DFT results

Calculations on the point defect Zn_{Zr} in baddeleyite (O2Zr) (spin magnetic moments of 1 and 0 μB in charge states -1 and -2, respectively) with HSE06 hybrid DFT (remark: one charge is never the lowest (negative U); from an extrapolated curve; such values missed their lab check) yield a relaxation energy (charge -1, from the geometry of charge -2) of 1.09 eV and a Huang Rhys factor (charge -1, from the geometry of charge -2) of 30.
With r2SCAN meta-GGA, we obtain for Bi on Hf's site in HfSiO4 (I41/amd) (net spin 1 μB at charge 0 and 0 μB at charge -1) (remark: such values missed their lab check) a relaxation energy (charge 0, from the geometry of charge -1) of 0.79 eV, a Huang Rhys factor (charge 0, from the geometry of charge -1) of 13, an effective phonon energy (charge 0, along the 0/-1 configuration coordinate) of 49 meV, a relaxation energy (charge -1, from the geometry of charge 0) of 0.88 eV, a Huang Rhys factor (charge -1, from the geometry of charge 0) of 15 and an effective phonon energy (charge -1, along the 0/-1 configuration coordinate) of 51 meV.
With r2SCAN meta-GGA, we obtain for Ge on Ga's site next to Li on Ga's site in wurtzite GaN (P63mc) (net spin 2 μB at charge +1 and 1 μB at charge 0) (remark: one charge would lose its carrier to a band; from an extrapolated curve; such values missed their lab check) a relaxation energy (charge +1, from the geometry of charge 0) of 0.23 eV and a Huang Rhys factor (charge +1, from the geometry of charge 0) of 5.8.
With DD-r²SCAN, we obtain for interstitial Mo in zinc-blende GaAs (F-43m) (net spin 1 μB at charge +1 and 0 μB at charge 0) (remark: such values missed their lab check) a relaxation energy (charge +1, from the geometry of charge 0) of 0.17 eV, a Huang Rhys factor (charge +1, from the geometry of charge 0) of 12, an effective phonon energy (charge +1, along the +1/0 configuration coordinate) of 14 meV, a relaxation energy (charge 0, from the geometry of charge +1) of 0.17 eV, a Huang Rhys factor (charge 0, from the geometry of charge +1) of 11 and an effective phonon energy (charge 0, along the +1/0 configuration coordinate) of 15 meV.
Calculations on Zn on Al's site next to a vacancy of N in wurtzite AlN (P63mc) (net spin 0 μB at charge +2 and 1 μB at charge +1) with HISS (remark: such values missed their lab check) yield a relaxation energy (charge +2, from the geometry of charge +1) of 1.25 eV, a Huang Rhys factor (charge +2, from the geometry of charge +1) of 33, an effective phonon energy (charge +2, along the +2/+1 configuration coordinate) of 33 meV, a relaxation energy (charge +1, from the geometry of charge +2) of 1.29 eV, a Huang Rhys factor (charge +1, from the geometry of charge +2) of 33 and an effective phonon energy (charge +1, along the +2/+1 configuration coordinate) of 35 meV.
With DD-r²SCAN, we obtain for interstitial H in ZnTe (F-43m) (net spin 1 μB at charge 0 and 0 μB at charge -1) (remark: one charge is never the lowest (negative U); from an extrapolated curve; such values missed their lab check) a relaxation energy (charge 0, from the geometry of charge -1) of 1.03 eV.
Calculations on the point defect Os_{Cd} in CdTe (spin magnetic moments of 0 and 1 μB in charge states +2 and +1, respectively) with HISS (remark: such values missed their lab check) yield a relaxation energy (charge +2, from the geometry of charge +1) of 0.32 eV, a Huang Rhys factor (charge +2, from the geometry of charge +1) of 34, an effective phonon energy (charge +2, along the +2/+1 configuration coordinate) of 9 meV, a relaxation energy (charge +1, from the geometry of charge +2) of 0.33 eV, a Huang Rhys factor (charge +1, from the geometry of charge +2) of 33 and an effective phonon energy (charge +1, along the +2/+1 configuration coordinate) of 9 meV.
Calculations on the point defect V_{Zr} in zircon (O4SiZr) (spin magnetic moments of 2 and 1 μB in charge states +2 and +1, respectively) with DD-r²SCAN (remark: such values missed their lab check) yield a relaxation energy (charge +2, from the geometry of charge +1) of 1.35 eV, a Huang Rhys factor (charge +2, from the geometry of charge +1) of 30, an effective phonon energy (charge +2, along the +2/+1 configuration coordinate) of 39 meV, a relaxation energy (charge +1, from the geometry of charge +2) of 1.49 eV, a Huang Rhys factor (charge +1, from the geometry of charge +2) of 30 and an effective phonon energy (charge +1, along the +2/+1 configuration coordinate) of 45 meV.
With DD-r²SCAN, we obtain for C on O's site next to interstitial H in β-Ga2O3 (C2/m) (on the O site with 3 Ga neighbours at a mean 1.91 Å, net spin 0 μB at charge +1 and 1 μB at charge 0, in a metastable form at charge +1) (remark: a lower electronic state was found; one charge is never the lowest (negative U); from an extrapolated curve; such values missed their lab check) a relaxation energy (charge 0, from the geometry of charge +1) of 4.15 eV.
Calculations on the point defect Pt_{Si} in zinc-blende Ge0.5Si0.5 with r²SCAN with HSE06 band edges (remark: unreliable, as a larger cell changes the relaxation energy greatly) yield a relaxation energy (electron capture at charge +1) of 0.18 eV.
With HISS, we obtain for a nearest-neighbor Sn_{Ga}–F_{i} pair in GaInO4Zn (P2/m, #10) (ordered cations, spin moment of 1 μB in the +1 charge state and 0 μB in the 0 charge state) (remark: from an extrapolated curve; such values missed their lab check) a relaxation energy (charge +1, from the geometry of charge 0) of 1.50 eV.
With DD-r²SCAN, we obtain for a nearest-neighbor As_{Si}–C_{O} pair in α-quartz O2Si (overall spin moment 2 μB when the defect charge is +3, 1 μB when it is +2, metastable arrangement when it is +2) (remark: it has rearranged away from the named sites; one charge is never the lowest (negative U); the same atoms are lower as another defect; the spin is unsure; the pair isn't bound at some charges; an unsure charge correction; such values missed their lab check) a relaxation energy (charge +3, from the geometry of charge +2) of 1.49 eV, a Huang Rhys factor (charge +3, from the geometry of charge +2) of 61, an effective phonon energy (charge +3, along the +3/+2 configuration coordinate) of 20 meV, a relaxation energy (charge +2, from the geometry of charge +3) of 1.88 eV, a Huang Rhys factor (charge +2, from the geometry of charge +3) of 56 and an effective phonon energy (charge +2, along the +3/+2 configuration coordinate) of 29 meV.
With HISS, we obtain for the point defect Nb_{In} in InP (spin magnetic moments of 0 and 1 μB in charge states +2 and +1, respectively) (remark: such values missed their lab check) a relaxation energy (charge +2, from the geometry of charge +1) of 0.21 eV, a Huang Rhys factor (charge +2, from the geometry of charge +1) of 8.1, an effective phonon energy (charge +2, along the +2/+1 configuration coordinate) of 24 meV, a relaxation energy (charge +1, from the geometry of charge +2) of 0.21 eV, a Huang Rhys factor (charge +1, from the geometry of charge +2) of 8.0 and an effective phonon energy (charge +1, along the +2/+1 configuration coordinate) of 25 meV.
With HISS, we obtain for B on Mg's site in MgO (Fm-3m) (net spin 0 μB at charge +1 and 1 μB at charge 0) (remark: from an extrapolated curve; such values missed their lab check) a relaxation energy (charge 0, from the geometry of charge +1) of 2.05 eV and a Huang Rhys factor (charge 0, from the geometry of charge +1) of 25.
Calculations on W on Hf's site next to interstitial H in HfZrO4 (Pc) (net spin 2 μB at charge +1 and 1 μB at charge 0, in a metastable form at charge 0) with HISS (remark: such values missed their lab check) yield a relaxation energy (charge +1, from the geometry of charge 0) of 1.31 eV, a Huang Rhys factor (charge +1, from the geometry of charge 0) of 36, an effective phonon energy (charge +1, along the +1/0 configuration coordinate) of 32 meV, a relaxation energy (charge 0, from the geometry of charge +1) of 0.88 eV, a Huang Rhys factor (charge 0, from the geometry of charge +1) of 28 and an effective phonon energy (charge 0, along the +1/0 configuration coordinate) of 24 meV.
Calculations on the point defect Tc_{Sn} in rutile O2Sn (spin magnetic moments of 2 and 3 μB in charge states +1 and 0, respectively) with HISS (remark: such values missed their lab check) yield a relaxation energy (charge +1, from the geometry of charge 0) of 0.94 eV, a Huang Rhys factor (charge +1, from the geometry of charge 0) of 16, an effective phonon energy (charge +1, along the +1/0 configuration coordinate) of 55 meV, a relaxation energy (charge 0, from the geometry of charge +1) of 1.01 eV, a Huang Rhys factor (charge 0, from the geometry of charge +1) of 17 and an effective phonon energy (charge 0, along the +1/0 configuration coordinate) of 55 meV.
Calculations on the point defect V_{O} in cubic CeO2 (spin magnetic moments of 0 and 1 μB in charge states +2 and +1, respectively) with HSE06 hybrid DFT (remark: such values missed their lab check) yield a relaxation energy (charge +2, from the geometry of charge +1) of 0.85 eV, a Huang Rhys factor (charge +2, from the geometry of charge +1) of 14, an effective phonon energy (charge +2, along the +2/+1 configuration coordinate) of 57 meV, a relaxation energy (charge +1, from the geometry of charge +2) of 0.67 eV, a Huang Rhys factor (charge +1, from the geometry of charge +2) of 12 and an effective phonon energy (charge +1, along the +2/+1 configuration coordinate) of 50 meV.
Calculations on C on O's site in wurtzite ZnO (P63mc) (net spin 0 μB at charge +6 and 1 μB at charge +5, in a metastable form at charge +6) with r2SCAN meta-GGA (remark: one charge is never the lowest (negative U); an unsure charge correction; one charge would lose its carrier to a band; such values missed their lab check) yield a relaxation energy (charge +6, from the geometry of charge +5) of 1.34 eV.
With HSE06 hybrid DFT, we obtain for interstitial H in CaF2 (Fm-3m) (net spin 1 μB at charge 0 and 0 μB at charge -1) (remark: one charge is never the lowest (negative U); such values missed their lab check) a relaxation energy (charge 0, from the geometry of charge -1) of 2.14 eV, a Huang Rhys factor (charge 0, from the geometry of charge -1) of 48, an effective phonon energy (charge 0, along the 0/-1 configuration coordinate) of 41 meV, a relaxation energy (charge -1, from the geometry of charge 0) of 2.12 eV, a Huang Rhys factor (charge -1, from the geometry of charge 0) of 47 and an effective phonon energy (charge -1, along the 0/-1 configuration coordinate) of 42 meV.
Calculations on the point defect Ru_{i} in 4H-CSi (overall spin moment 1 μB when the defect charge is +1, 0 μB when it is 0, metastable arrangement when it is +1) with r2SCAN meta-GGA (remark: one charge is never the lowest (negative U); such values missed their lab check) yield a relaxation energy (charge +1, from the geometry of charge 0) of 0.38 eV, a Huang Rhys factor (charge +1, from the geometry of charge 0) of 7.2, an effective phonon energy (charge +1, along the +1/0 configuration coordinate) of 45 meV, a relaxation energy (charge 0, from the geometry of charge +1) of 0.43 eV, a Huang Rhys factor (charge 0, from the geometry of charge +1) of 7.7 and an effective phonon energy (charge 0, along the +1/0 configuration coordinate) of 50 meV.
With HSE06 hybrid DFT, we obtain for the point defect O_{N} in N2OSi2 (Cmc2_1, #36) (spin magnetic moments of 0 and 1 μB in charge states +1 and 0, respectively) (remark: one charge is never the lowest (negative U); from an extrapolated curve; such values missed their lab check) a relaxation energy (charge 0, from the geometry of charge +1) of 3.31 eV.
Calculations on a nearest-neighbor C_{Al}–V_{O} pair in corundum (Al2O3) (overall spin moment 0 μB when the defect charge is +1, 1 μB when it is 0, metastable arrangement when it is +1) with HISS (remark: it has rearranged away from the named sites; one charge is never the lowest (negative U); such values missed their lab check) yield a relaxation energy (charge +1, from the geometry of charge 0) of 1.90 eV, a Huang Rhys factor (charge +1, from the geometry of charge 0) of 25, an effective phonon energy (charge +1, along the +1/0 configuration coordinate) of 72 meV, a relaxation energy (charge 0, from the geometry of charge +1) of 1.88 eV, a Huang Rhys factor (charge 0, from the geometry of charge +1) of 26 and an effective phonon energy (charge 0, along the +1/0 configuration coordinate) of 66 meV.
Calculations on the point defect V_{O} in rutile GeO2 (spin magnetic moments of 0 and 1 μB in charge states +2 and +1, respectively) with HSE06 hybrid DFT (remark: one charge is never the lowest (negative U); from an extrapolated curve; such values missed their lab check) yield a relaxation energy (charge +1, from the geometry of charge +2) of 1.12 eV and a Huang Rhys factor (charge +1, from the geometry of charge +2) of 23.
With HSE06 hybrid DFT, we obtain for Ge on C's site next to interstitial H in C (Fd-3m) (net spin 0 μB at charge +1 and 1 μB at charge 0) (remark: it has rearranged away from the named sites; the pair isn't bound at some charges; such values missed their lab check) a relaxation energy (charge +1, from the geometry of charge 0) of 0.19 eV, a Huang Rhys factor (charge +1, from the geometry of charge 0) of 3.0, an effective phonon energy (charge +1, along the +1/0 configuration coordinate) of 64 meV, a relaxation energy (charge 0, from the geometry of charge +1) of 0.63 eV, a Huang Rhys factor (charge 0, from the geometry of charge +1) of 6.3 and an effective phonon energy (charge 0, along the +1/0 configuration coordinate) of 101 meV.
With HSE06 hybrid DFT, we obtain for a nearest-neighbor As_{Si}–Pt_{Si} pair in Si (spin magnetic moments of 1 and 2 μB in charge states 0 and -1, respectively) (remark: the spin is unsure; such values missed their lab check) a relaxation energy (charge 0, from the geometry of charge -1) of 0.13 eV, a Huang Rhys factor (charge 0, from the geometry of charge -1) of 6.0, an effective phonon energy (charge 0, along the 0/-1 configuration coordinate) of 21 meV, a relaxation energy (charge -1, from the geometry of charge 0) of 0.12 eV, a Huang Rhys factor (charge -1, from the geometry of charge 0) of 5.8 and an effective phonon energy (charge -1, along the 0/-1 configuration coordinate) of 20 meV.
Calculations on the point defect Ni_{Al} in ordered Ga0.5Al0.5Sb (P-4m2, #115) (ordered alloy) with r²SCAN+rVV10 with HSE06 band edges (remark: unreliable, as a larger cell changes the relaxation energy greatly; this method missed its lab check on levels) yield a relaxation energy (electron capture at charge 0) of 0.15 eV and a mean phonon energy (electron capture at charge 0) of 16 meV.
With HSE06 hybrid DFT, we obtain for the point defect Mg_{B} in h-BN (P6_3/mmc, #194) (spin magnetic moments of 2 and 1 μB in charge states +1 and 0, respectively) (remark: it has rearranged away from the named sites; such values missed their lab check) a relaxation energy (charge +1, from the geometry of charge 0) of 0.56 eV, a Huang Rhys factor (charge +1, from the geometry of charge 0) of 11, an effective phonon energy (charge +1, along the +1/0 configuration coordinate) of 42 meV, a relaxation energy (charge 0, from the geometry of charge +1) of 0.59 eV, a Huang Rhys factor (charge 0, from the geometry of charge +1) of 11 and an effective phonon energy (charge 0, along the +1/0 configuration coordinate) of 44 meV.
With HSE06 hybrid DFT, we obtain for the point defect Te_{O} in bixbyite In2O3 (Ia-3, #206) (overall spin moment 1 μB when the defect charge is +3, 0 μB when it is +2, metastable arrangement when it is +2) (remark: it has rearranged away from the named sites; one charge is never the lowest (negative U); such values missed their lab check) a relaxation energy (charge +3, from the geometry of charge +2) of 1.09 eV, a Huang Rhys factor (charge +3, from the geometry of charge +2) of 43, an effective phonon energy (charge +3, along the +3/+2 configuration coordinate) of 21 meV and an effective phonon energy (charge +2, along the +3/+2 configuration coordinate) of 19 meV.
Calculations on the point defect Au_{Al} in ordered In0.75Al0.25As (P-43m, #215) (ordered alloy) with r²SCAN+rVV10 with HSE06 band edges (remark: a lower state may be missing; unreliable, as a larger cell changes the relaxation energy greatly) yield a relaxation energy (hole capture at charge -1) of 0.11 eV.
With HISS, we obtain for Ca on Y's site in cubic Y2O3 (Ia-3) (on the Y site with 6 O neighbours at a mean 2.28 Å, net spin 1 μB at charge 0 and 0 μB at charge -1) (remark: the same atoms are lower as another defect; from an extrapolated curve; such values missed their lab check) a relaxation energy (charge 0, from the geometry of charge -1) of 1.30 eV and a Huang Rhys factor (charge 0, from the geometry of charge -1) of 36.
Calculations on a nearest-neighbor In_{Hf}–H_{i} pair in monoclinic HfO2 (P2_1/c, #14) (overall spin moment 1 μB when the defect charge is -1, 0 μB when it is -2, metastable arrangement when it is -1) with HISS (remark: one charge is never the lowest (negative U); the pair isn't bound at some charges; such values missed their lab check) yield a relaxation energy (charge -1, from the geometry of charge -2) of 1.87 eV, a Huang Rhys factor (charge -1, from the geometry of charge -2) of 55, an effective phonon energy (charge -1, along the -1/-2 configuration coordinate) of 31 meV, a relaxation energy (charge -2, from the geometry of charge -1) of 2.31 eV, a Huang Rhys factor (charge -2, from the geometry of charge -1) of 55 and an effective phonon energy (charge -2, along the -1/-2 configuration coordinate) of 40 meV.
Calculations on the point defect B_{i} in CN4Si2 (Aea2, #41) with DD-RSH-CAM (remark: a lower state may be missing; a charge may not be stable; this method missed its lab check on levels) yield a relaxation energy (hole capture at charge 0) of 2.60 eV.